Calculated properties

Crystal; Space group; System; Functional; Result
BaYBSe4; P21/m; chlorine-on-selenium substitution (site 1 of 3), 1 out of 16; DFT-PBEsol; "total magnetization of the cell 1 μB; maximum spin magnetic moment on a single atom 0.210 μB"
NpSb; Fm-3m; (001) surface, 9.2 Å film; PBEsol+D3(BJ)-ATM; "electronic density of states near the Fermi level (within about 0.2 eV) 4.414 states/eV per atom; spin polarization near the Fermi level 97.22 %; maximum spin magnetic moment on a single atom 3.675 μB"
NaCuZnSnS4; I-4; -; DFT (r2SCAN); elastic Debye temperature θD 271.9 K
LaPdBi2; -; (101) film, around 8 Å in thickness, indices relative to the ordered structure's axes, outermost Bi exchanged for Pb; DFT-PBEsol; work function φ 4.15 eV